Computed values

HSE06 predicts that ordered Ge0.5Si0.5S2 [No. 82] has an electron band mass of 1.06 m0.
r2SCAN predicts that Co6TiZr2Sc3 [No. 65] ((001) plane strained biaxially by +1.2%) (remark: doubtful) has a lowest zone-centre optic mode frequency (negative when imaginary) of 113.9 cm⁻¹.
LDA predicts that ordered Cd0.5Zn0.5Te [No. 25] ((001) plane strained biaxially by -1%) has a theoretical minimum direct band gap of 0.917 eV.
PBEsol gives Fe5S4 [No. 87] an atomic volume of 12.0 Å³ per atom.
PBEsol predicts that LiCu4I5 [No. 166] has a formation energy from the elements of -0.32 eV atom⁻¹.
r2SCAN gives NiCo2Ta [No. 123] an atomic volume of 11.8 Å³ per atom.
HSE06 gives CuLaSb [No. 186] (with the lattice vectors of LaPtSb) a theoretical Eg of 0.00 eV.
MS1 predicts that Fe2LaC2 [No. 139] ((001) plane strained biaxially by +3%) has an atomic volume of 12.6 Å³ per atom.
r2SCAN predicts that YAgTe2 [No. 160] has a harmonic average of the effective mass of holes over crystal directions of 0.384 m0.
HSE06 gives Lu4PdPt3P4 [Fmm2] a formation energy from the elements of -1.45 eV atom⁻¹.
HSE06 gives ZrSc2Al2 [No. 139] a density of states N(E) averaged over approximately EF ± 0.2 eV of 0.743 states/eV per atom.
HSE06 gives Ag2CaSiSTe3 [No. 8] a theoretical Eg of 1.97 eV.
r2SCAN gives Rb3CsAs4H4 [No. 1] an electron band mass of 0.44 m0.
N12 gives ZnHgMg2Te4 [No. 25] a formation energy from the elements of -0.45 eV atom⁻¹.
r2SCAN predicts that SrCo3AlGa [P63/mmc] has an atomic volume of 16.3 Å³ per atom.
SevenNet-0 (machine-learned potential) gives AlAgSe2O8 [No. 12] a polycrystalline shear modulus in the Voigt-Reuss-Hill approximation of 21.22 GPa, a Young's modulus (Voigt–Reuss–Hill average) of 53.05 GPa, a ν_VRH of 0.250, an isotropic aggregate VP of 3.947 km/s, a S-wave velocity of the polycrystalline material of 2.278 km/s and a Debye temperature ΘD from the average sound velocity of 310.6 K.